{"formula": "Ni₃Pd₂RuFe₂", "sg": "Pmm2, no. 25", "case": "-0.75% biaxial strain in the (010) plane", "xc": "PET-OMat-S (machine-learned potential)", "volume [Å³/atom]": 12.6}